## non-crystalline InGaZnO4 formed by cooling at 270 kelvin per picosecond, Ga atom (bonded to 5 O at 1.81 to 2.12 Å), defect-free, quenched sample 4
LAK on r²SCAN geometries results
remark: such values missed their lab check; a learned potential made the glass; the sign means little, as η is near 1
quadrupole interaction constant C_Q of the ⁷¹Ga nucleus: 21.1 MHz

## α-quartz SiO2 [P3221], vacancy of Si, in its lowest form at each charge
DD-r²SCAN results
remark: depends on the cell's size; not checked against measurements
minimum principal component of the elastic dipole tensor for q = 0 (positive = expansive): -23.5 eV
intermediate principal elastic dipole component, charge 0 (sign convention: positive = expansive): 0.6 eV
largest eigenvalue of the defect force-dipole tensor at charge 0 (positive when the defect expands the lattice): 12.4 eV